Calculated properties

According to r2SCAN+rVV10 with the gap of HSE06, with independent particles, Sr3As4 (Fdd2) has a film k at 365 nm of 1.38 and a film n at 365 nm of 2.95.

According to r2SCAN, with independent particles, HgBi2 (P-3m1) has a film k at 365 nm of 3.51 and a film n at 365 nm of 0.71.